Calculated properties

RPBE//rev-vdW-DF2 predicts that CH2C* dissociation to CHC* + H* on the IrAl(110) surface exposing both Al and Ir (remark: not checked against measurements) has a reaction energy relative to isolated adsorbed species, without coadsorbate interactions of 0.10 eV.
HSE06-D3(BJ)//r2SCAN+rVV10 gives the reaction N-SiH2I* + H → N-SiHI* + H2 (hydrogen abstraction by a radical; following N-H* + SiH2I2 → N-SiH2I* + HI; the grafted Si is bonded to one NH of the surface) on (0001) face of β-Si3N4 bearing 6.0 NH2 and 6.0 NH per 100 Å² (lateral cell size 1.50 nm²) a calculated E_LUMO − E_HOMO of the thin slab before the step (surface states counted) of 4.44 eV, a highest occupied orbital energy E_HOMO of the unreacted slab (vacuum level at zero) of -5.41 eV, a slab ε_LUMO referenced to the vacuum level (before reaction) of -0.97 eV, a calculated E_LUMO − E_HOMO of the thin slab after the step (surface states counted, any volatile product removed) of 2.47 eV, a vacuum-referenced highest occupied level of the reacted slab once any volatile product has desorbed of -5.30 eV and a slab LUMO energy relative to vacuum after the reaction step (any gaseous product removed) of -2.83 eV.
transition-state theory on r2SCAN+rVV10 gives the reaction Si-CH3 + NH3 → Si-NH2 + CH4 of one molecule with one Si-CH3 bond in porous organosilicate glass (SiCOH) with two methyl groups to three Si (modelled as Si27C18O45H54) (at one 1.83 Å bond picked as typical, with the attacked Si bonded to 3 O and 1 C, and the leaving C to 3 H and 1 Si at angles of 110°, 110° and 112° to the bond) (remark: not checked against measurements; the glass is a bond-switching model; no tunnelling or back reaction) a log10(A/s⁻¹) at 900 °C (ZPE term included in A) of 11.7.
r2SCAN+rVV10 predicts that the etch step *MoF4 + *F → MoF5(g) (the Mo is an adatom, and takes F from the terrace) on Mo(110) at a terrace loading of 3.6 F/nm² (A = 1.12 nm² per surface cell) (remark: the open-shell product is less sure) has a zero-point vibrational energy correction to the reaction energy, final state the separated products of 0.00 eV.
r2SCAN + a Boltzmann size-effect model gives aluminum diboride (AlB2) [No. 191] (Fuchs–Sondheimer p = 0, no grain-boundary scattering, averaged over orientations) (remark: not checked against measurements; its bulk resistivity comes from a calculation that missed its lab check) a ρ(295 K) of a square wire, w = h = 5 nm of 23.4 μΩ·cm, a ρ(295 K) of a square wire, w = h = 10 nm of 13.7 μΩ·cm, a ρ(295 K) of a square wire, w = h = 20 nm of 8.77 μΩ·cm and a ρ(295 K) of a square wire, w = h = 50 nm of 5.74 μΩ·cm.
ωB97M-V/SMD//B3LYP-D4 gives the first saddle point along the reaction coordinate for Ta–O cleavage by H2PO4⁻ in water (Ta2O5 modeled as a TaO(OH)2-OTaO(OH)2 cluster) (3 further explicit waters, etchant at 1 mol/L, a path on which the metal first binds the new group; at this point: Ta-O forms) a WBI of the Ta–O bond to the leaving group of 0.74, a charge of the central Ta in Knizia's intrinsic atomic orbital scheme of 1.92 e, an IAO charge q(O) of the leaving atom of -0.84 e and a Wiberg bond order (WBO) of the forming tantalum–oxygen bond of 0.06.
r2SCAN+rVV10 gives C-doped Rh(111)/bilayer graphene coincidence interface (most stable interstitial site, one solute atom per 0.81 nm², matched at 13:16 surface cells, rotated by 13.9°, graphene strained by -1.6% and -1.6%) (remark: not checked against measurements; an idealized interface, with no sites tried inside the graphene) an energy change on moving the solute from an interstitial site in bulk Rh to the segregation site of -0.46 eV.
PBEsol gives Si at a substitutional site in face-centered cubic iridium (remark: this method missed its lab check) a change in defect formation energy at -1.5% volumetric strain under hydrostatic deformation of -61 meV, a change in defect formation energy at +1.5% volumetric strain under hydrostatic deformation of 53 meV, an E_f(ε) − E_f(0) for biaxial strain ε = -2% in the (111) plane of -173 meV, an E_f(ε) − E_f(0) for biaxial strain ε = +2% in the (111) plane of 51 meV, a ΔE_f at -1% strain under uniaxial stress along [100] of -26 meV and a ΔE_f at +1% strain under uniaxial stress along [100] of 7 meV.
PBEsol on r2SCAN+rVV10 geometries gives the Ru/o-Hf0.5Zr0.5O2/Ru stack in short circuit ((111)-oriented Pca2_1 film, (0001)-oriented metal) (6 cation planes thick, ordered alloy, hcp Ru strained to fit the film, abrupt single-domain model, polarization counted from cubic fluorite, with 1/2 O removed for each outermost cation at its top interface, at the top electrode) (remark: the same calculation in r2SCAN+rVV10 missed its lab check; includes any change in the interface's bonding) a change in electron Schottky barrier height on polarization reversal (P away from minus toward the electrode) of 0.01 eV.
CCSD(T)//ωB97X-D3(BJ) predicts that the Te + H dissociation channel of the isolated TeH molecule (remark: not checked against measurements) has an energy required to break the bond at T = 0 K of 2.70 eV.
scalar-relativistic MP2 predicts that a neutral Mg atom interacting with a neutral Sn atom in vacuum (lowest state found, head-on (180° c.m. scattering), c.m. energies) (remark: not checked against measurements) has a minimum interatomic separation R_min in a collision at 3000 eV of 0.3524 Å.
r2SCAN+rVV10 predicts that one Kr atom in Si36N22C28H54 model of a-SiCN:H at 39 at% H (transition-state structure in one cell's limiting constriction, whose centre lies 1.69 Å from the nearest atom of the undistorted network, shortest contact 2.72 Å from guest Kr to host H) (remark: the glass is a bond-switching model) has a Kr Bader charge of 0.00 e, a greatest distance moved by any atom of the glass of 1.42 Å and a deformation energy of the glass of 0.32 eV.
a collision-limit estimate on ωB97M-V//PBE0-D3(BJ) predicts that the gas-phase reaction MoO2Cl2(NMe3) → MoO2Cl2 + NMe3 (remark: not checked against measurements) has a log10 of an upper bound on the high-pressure rate constant in s⁻¹ at 200 °C of 9.7, a log10 of an upper bound on the high-pressure rate constant in s⁻¹ at 300 °C of 11.3 and a log10 of an upper bound on the high-pressure rate constant in s⁻¹ at 400 °C of 12.4.
r2SCAN-D4/SMD//B3LYP-D4 gives the aqueous cleavage of the Hf-O bond of Hf(OH)3-OTi(OH)3 (a cluster model of doped or mixed HfO2) by H2O2 (keeping its O-O bond) (3 additional explicit H₂O, etchant at 1 mol L⁻¹, path starting with binding of the new group at the metal center) (remark: this method missed its lab check; includes the metal's uptake of water; the metal may hold too few waters; forms with a further bridge, which can be much lower, were left out) a G(reactant complex) − G(separated reactants) at 25 °C of -57.1 kJ mol⁻¹, a free energy of TS1 with respect to the isolated reactants at 25 °C (Hf–O formation with 2 H transfers) of -21.0 kJ mol⁻¹, a Gibbs free energy of the first intermediate (bond intact, new non-water ligand on the metal) relative to the separated reactants at 25 °C of -67.9 kJ mol⁻¹, a free energy of the second transition state (Hf-O bond formation with 2 hydrogen transfers) with respect to the isolated reactants at 25 °C of -36.3 kJ mol⁻¹, a ΔG of the second intermediate vs. separated reactants (bond intact, new ligand other than H2O on the metal, 25 °C) of -50.0 kJ mol⁻¹ and a Gibbs free energy change from the isolated reactants to transition state 3 (hafnium–oxygen bond scission) at 25 °C of -8.4 kJ mol⁻¹.
r2SCAN+SOC predicts that Zr5CuBi3 [P63/mcm] (r2SCAN structure) has a resistivity–mean free path product for transport along a, constant-λ approximation of 44.2 ×10⁻¹⁶ Ω m², a ρ₀λ product along c (constant mean free path approximation) of 13.3 ×10⁻¹⁶ Ω m² and a resistivity-mean free path product ρλ in the constant-λ approximation (from the orientationally averaged conductivity) of 24.9 ×10⁻¹⁶ Ω m².
r2SCAN gives an O atom (bonded to 3 Ga; 2.58 Å from the defect) at an O vacancy (charge 0; the missing O was bonded to 1 Ga and 2 Zn; nearest metals Ga at 1.5 Å, Zn at 1.6 Å, Zn at 2.0 Å, Ga at 3.1 Å and Zn at 3.6 Å) in a-GaZnO (Ga:Zn = 1:2) (remark: not checked against measurements; a learned potential made the glass; with the core hole its sign may differ) an O 1s XPS binding energy shift (initial-state approximation) referenced to the mean of all O sites in the defect-free film of 0.40 eV and an initial-state chemical shift of the O 1s XPS binding energy from the same atom's defect-free value of -0.18 eV.
r2SCAN molecular dynamics gives one impact of a neutral 25 eV He atom on bare W(100) surface (incident along the normal, on a line that passes 0.42 Å from W at the top and 1.76 Å from W 1.5 Å below the top, slab at 0 K) (remark: not checked against measurements; one trajectory, not a mean) a number of broken bonds remaining in the slab of 0.00.
harmonic transition-state theory on RPBE//rev-vdW-DF2 gives protonation of adsorbed acac by CH3CH2OH* to form Hacac* and CH3CH2O* on Rh(111) (Hacac: acetylacetone (enol), acac: acetylacetonate) a log10 of the site-normalized backward rate constant in s⁻¹ at unit coverages, 300 °C of 11.4.
r2SCAN+rVV10 gives an N atom (in C9H24N3Zr; bonded to 2 C and Zr; one of 3 alike) of the adsorbed product of the step O-H* + Zr(NEtMe)4 → O-Zr(NEtMe)3* + HNEtMe on α-cristobalite SiO2(101) with 4.9 Q³ silanols/nm² (adsorption density 0.61 nm⁻²) (remark: the product may have lower forms) a bond length d(N-C) of 1.45 Å, a bond length d(N-Zr) of 2.05 Å and a perpendicular height above the outermost heavy atom of the adsorbate-free substrate of 2.5 Å.
r2SCAN gives an O atom (bonded to 1 In, 1 Ga and 1 Zn; 2.62 Å from the defect) at an O vacancy holding one H (charge +1; as H on metal; the missing O was bonded to 1 Ga and 2 Zn; nearest metals Zn at 1.9 Å, Zn at 2.1 Å, Ga at 2.1 Å, Zn at 2.8 Å and In at 3.3 Å) in amorphous InGaZnO4 (remark: such values missed their lab check; a learned potential made the glass; includes a lasting rearrangement of the glass) a NQCC C_Q for ¹⁷O of 4.96 MHz and a η_Q of 0.43.
r2SCAN+rVV10//rev-vdW-DF2 predicts that the elementary step CH3NC* + O* → CH2NC* + OH* on Cu(111) (remark: not checked against measurements) has a reaction energy relative to isolated adsorbed species, without coadsorbate interactions of 0.25 eV.
rev-vdW-DF2 gives a stack of α-In2Se3 (fourfold side down), α-In2Se3 (fourfold side down) and α-In2Se3 (fourfold side up) (bottom to top) in AbBcA CaAbC BaCcB stacking (atomic planes listed from the bottom, A/B/C for anions and a/b/c for cations) (remark: not checked against measurements; rough, as the gap is nearly or fully closed) an E_VBM − E_vac (top side) of -5.238 eV and an energy of the conduction band bottom with the top-side vacuum level set to zero of -5.312 eV.
a collision-limit estimate on PBE0-D3(BJ) gives the gas-phase reaction Cr(CO)5(NH3) → Cr(CO)5 + NH3 (remark: not checked against measurements) a log10 of an upper bound on the high-pressure rate constant in s⁻¹ at 200 °C of 4.4, a log10 of an upper bound on the high-pressure rate constant in s⁻¹ at 300 °C of 6.8 and a log10 of an upper bound on the high-pressure rate constant in s⁻¹ at 400 °C of 8.4.
dielectric-dependent r2SCAN hybrid on r2SCAN geometries gives F on an interstitial site at the 90° Lomer dislocation in silicon (Si) [No. 227] (Burgers vector 1/2⟨110⟩, line along ⟨110⟩, glide plane (001), core structure: 5/7 ring, one defect per 15.4 Å of line) (remark: the same calculation in r2SCAN missed its lab check; the crystal between the cell's cores is strongly sheared) a defect–dislocation binding energy for q = +1, positive for attraction of 1.18 eV.
r2SCAN+rVV10 gives pyrrole adsorbed on amorphous Al2O3 with 7.2 OH per nm² (coverage 0.90 per nm², intact) (remark: one small patch, and a learned potential made the glass; the surface is metastable, as it has a lower form; a bond of the surface opens) an E_def(surface) of 0.10 eV, a distortion energy of the adsorbate, E_dist,ads of 0.03 eV, an interaction energy of the strained adsorbate and surface in the distortion/interaction analysis of -1.12 eV and a non-local van der Waals contribution to the adsorption energy of -0.31 eV.
optB88-vdW//r2SCAN+rVV10 gives the reaction OH* + EtOH → OEt* + H2O (EtOH = ethanol) on TiN(111) capped by 1 ML O in the next-layer N positions, with one in three O bearing H (slab cell with a surface area of 0.93 nm²) (remark: not checked against measurements) an energy of the adsorbed products relative to the separated reactants of -1.01 eV, a reaction energy from the separated reactants to the separated products of -0.37 eV and a product desorption energy of 0.63 eV.
rev-vdW-DF2 with spin-orbit coupling gives a 5-layer stack of MoS2 in AbA CaC BcB CaC AbA stacking (atomic planes listed from the bottom, A/B/C for anions and a/b/c for cations) (remark: not checked against measurements) a mean on-site electrostatic potential of layer 2 with respect to that of layer 1 (layers labeled from the bottom) of 71.2 mV, a mean on-site electrostatic potential of layer 3 with respect to that of layer 2 (layers labeled from the bottom) of 61.9 mV, a mean on-site electrostatic potential of layer 4 with respect to that of layer 3 (layers labeled from the bottom) of -61.9 mV and a mean on-site electrostatic potential of layer 5 with respect to that of layer 4 (layers labeled from the bottom) of -71.2 mV.
PBEsol on HSE06 geometries gives C at the N position in boron nitride (BN) [No. 216] (charge 0, spin 1/2, about C3v symmetry, nucleus: B with 4 N at 1.56 to 1.57 Å, 2.91 Å from the atom with the most spin, mean of 3 alike) a ¹¹B isotropic HFCC of -2.63 MHz, an axial part b of the boron-11 hyperfine tensor (where A∥ = a + 2b) of 0.42 MHz, a ¹¹B nuclear quadrupole coupling eQV_zz/h of 0.10 MHz and a Voronoi spin population of the atom of -0.001 electrons.
CCSD(T) with measured sublimation enthalpies and rev-vdW-DF2's formation energy of the solid gives the reaction NiCp2(g) + 2 SiH4(g) → NiSi2(s) + 1/2 CpH(g) + 15/4 C2H4(g) an enthalpy of reaction at 298 K of -1.86 eV.
LAK on r2SCAN geometries gives an In atom (bonded to 6 O at 2.13 to 2.21 Å) in amorphous multicomponent oxide with In, Ga and Zn cations in a mole ratio of 2:1:1 (sample 5, generated by quenching, no defect introduced) (remark: such values missed their lab check, which had only other elements; a learned potential made the glass) a ¹¹⁵In quadrupole coupling C_Q (eQV_zz/h) of -83 MHz.
r2SCAN+rVV10 predicts that Cd-substituted wurtzite ZnO (41.7% cation-site substitution) (stress-free, Zn28Cd20O48 SQS supercell, one configuration) (remark: not checked against measurements) has a lattice parameter a of 3.380 Å and a c of 5.392 Å.
HSE06 on r2SCAN geometries predicts that an In atom (bonded to 6 O at 2.12 to 2.43 Å) in amorphous multicomponent oxide with In, Ga and Zn cations in a mole ratio of 4:2:3 (sample 6, generated by quenching, no defect introduced) (remark: such values missed their lab check, which had only other elements; a learned potential made the glass; the sign means little, as η is near 1) has a ¹¹⁵In quadrupole coupling C_Q (eQV_zz/h) of -161 MHz.